Simulation summary

Task: estimate the vdW-DF3-opt1 result for Rh2MoTi3 in No. 123.
Answer: electronic density of states near the Fermi level (within about 0.2 eV) 0.711 states/eV per atom

Task: estimate the r²SCAN result for neutral Vac_C in NbHf4C4 in No. 87 (36-atom host supercell, chemical potentials taken from the elemental phases).
Answer: E_form 2.22 eV

Task: estimate the r2SCAN+D4 result for a Ga3InP3As(11-20) slab in No. 160 (7.9 Å slab).
Answer: theoretical minimum direct band gap 1.853 eV

Task: estimate the HSE03 result for a Ga2Mg3Ba(100) slab in No. 12 (7.7 Å slab).
Answer: work function Φ 3.15 eV

Q: What does PBEsol give for CuSrO2 in No. 11?
A: The theoretical Eg is 0.00 eV.
When CuSrO2 (phase not stated) is measured, the optical gap is 1.8 eV (charge-transfer gap).

Q: What does EAM (force field) give for Cu2NiCo in No. 187?
A: The elastic modulus C44 is 47.90 GPa, the Hill-averaged Poisson ratio is 0.294, the aggregate compressional wave velocity VP is 4.950 km/s, the transverse elastic wave velocity in the polycrystal is 2.675 km/s and the θD from elastic constants is 393.7 K.

Q: What does rev-vdW-DF2 give for a neutral Si vacancy (site 2 of 6) in Si6CGe5 in Pm (24-atom cell)?
A: The electronic density of states near the Fermi level (within about 0.4 eV) is 0.195 states/eV per atom.

Q: What does HSE06 give for Bi_Te (next to 1 Cd and 3 Zn) in Zn4Cd3S3Te4 in No. 160 (1 of 12 replaced) (remark: doubtful: the run may have ended in a false, metastable or unconverged electronic or spin state)?
A: The theoretical max. energy gap near EF is 0.594 eV, the theoretical energy separation between the highest filled and lowest empty states is 0.000 eV, the net spin magnetisation per cell is 0.006 μ_B and the highest spin magnetic moment among all atomic sites is 0.015 μ_B.

Task: estimate the PBEsol+DMFT result for Sb_Te (site 1 of 4) in VTe2 in No. 187 (12.5% Sb doping).
Answer: largest persistent d-electron local moment in the paramagnet 1.284 μ_B and instantaneous d-shell moment (maximum over sites) 2.251 μ_B

Task: estimate the r²SCAN result for Al4CoIr5 in No. 123.
Answer: electronic density of states near the Fermi level (within about 0.2 eV) 0.276 states/eV per atom, spin polarization ratio near the Fermi energy -40.79 % and highest spin magnetic moment among all atomic sites 2.213 μ_B

Task: estimate the HSE06 result for Pt8Al in I4/mmm.
Answer: theoretical Eg 0.00 eV

Task: estimate the r2SCAN+D3(BJ) result for neutral Bi_Sb (site 1 of 5) in BiSb5Te9 in No. 156 (45-atom host supercell, chemical potentials taken from the elemental phases).
Answer: E_form -0.33 eV

Q: What does r²SCAN give for MgZnNa4Si2Se8 in Amm2?
A: The energy relative to the composition-weighted average of MgNa2SiSe4 and ZnNa2SiSe4 in their I-42m forms is 1.968 meV per atom.

Q: What does HSE06 give for a (110) thin film of AlRu2Mo (approx. thickness 8 Å, Cu instead of the outermost Ru)?
A: The work function Φ is 4.44 eV.

Q: What does PET-OMAD-S (machine-learned potential) give for neutral Nb_P (site 2 of 5) in Nb3Ta3AsP5 in No. 1 (48-atom host supercell, chemical potentials taken from the elemental phases)?
A: The E_form is 4.51 eV.

Task: estimate the PBEsol result for a neutral Hg vacancy in MgSn2HgTe4 in P2/m (32-atom cell, from the pure elements).
Answer: E_form 0.17 eV

Task: estimate the LDA result for AlV3 in No. 123 (remark: doubtful: it includes the strain energy of another functional's geometry).
Answer: formation energy -0.14 eV atom⁻¹

Task: estimate the HSE06 result for an In3Se2(10-11) slab in No. 166 (10.5 Å slab).
Answer: theoretical Eg 0.00 eV

Q: What does r²SCAN give for a neutral Ir-on-Sn antisite (4-fold site) in Sr2Ir4ZnSn3 in P-4m2 (30-atom cell)?
A: The electronic density of states near the Fermi level (within about 0.4 eV) is 0.454 states/eV per atom.

Task: estimate the SevenNet-l3i5 (machine-learned potential) result for neutral Va_Cr (next to 4 Cr and 4 V) in Cr3V in No. 63 (V-rich environment, 32 atoms per supercell).
Answer: E_form 2.35 eV

Task: estimate the HSE06 result for a (010) thin film of Ag2RbCl3 (film thickness ~8 Å, plane indexed on the ordered lattice, Au replacing the outermost Ag atoms).
Answer: E_vac − E_VBM 5.77 eV

Q: What does PBEsol give for AgCu2Cl4 in P-42m?
A: The electronic density of states near the Fermi level (within about 0.4 eV) is 0.923 states/eV per atom, the spin polarization ratio near the Fermi energy is -15.27 % and the highest spin magnetic moment among all atomic sites is 0.161 μ_B.

Task: estimate the TASK result for Ge substituting for As in Ag2AlAsS4 in P1 (1 in 4).
Answer: net spin magnetisation per cell 0.994 μ_B and highest spin magnetic moment among all atomic sites 0.225 μ_B

Q: What does HISS give for a LaO3(100) slab in No. 63 (10.1 Å slab) (remark: doubtful: it includes the strain energy of another functional's geometry)?
A: The surface energy is 1.36 J/m².

Q: What does vdW-DF-C09 give for an IrTaCa(101) slab in No. 129 (3.7 Å slab)?
A: The work function Φ is 3.11 eV.

Q: What does TM give for a neutral Pb-on-Se antisite (site 3 of 3) in Pb5SSe3Te in Cm (30-atom cell) (remark: doubtful: the moment doesn't fit the electron count, so bands are partly filled on this k-mesh)?
A: The theoretical energy separation between the highest filled and lowest empty states is 0.000 eV.

Q: What does HSE06 give for the (10-10) surface of FrICl2 in R-3m (10.9 Å film)?
A: The surface energy is 0.08 J/m².

Task: estimate the HSE06 result for a Ga6FeY2(111) slab in No. 225 (4.9 Å slab).
Answer: electronic density of states near the Fermi level (within about 0.2 eV) 0.243 states/eV per atom and highest spin magnetic moment among all atomic sites 2.798 μ_B

Q: What does PBEsol give for AlFe4Hf5 in No. 123?
A: The elastic modulus C33 is 202.2 GPa, the elastic modulus C44 is 66.45 GPa, the highest spin magnetic moment among all atomic sites is 0.645 μ_B, the Hill-averaged Poisson ratio is 0.331, the aggregate compressional wave velocity VP is 4.480 km/s and the transverse elastic wave velocity in the polycrystal is 2.251 km/s.

Task: estimate the HSE06 result for Na substituting for Ti in D019 Ti3In in P63/mmc (8.33% Na).
Answer: electronic density of states near the Fermi level (within about 0.4 eV) 0.763 states/eV per atom

Q: What does r²SCAN give for a SrLi2GeS4(100) slab in No. 121 (6.5 Å slab) (remark: doubtful: it includes the strain energy of another functional's geometry)?
A: The surface energy is 0.46 J/m².

Task: estimate the r2SCAN+rVV10 result for MnAsS4 in No. 12.
Answer: electronic density of states near the Fermi level (within about 0.4 eV) 0.193 states/eV per atom, spin polarization ratio near the Fermi energy -0.45 % and highest spin magnetic moment among all atomic sites 2.848 μ_B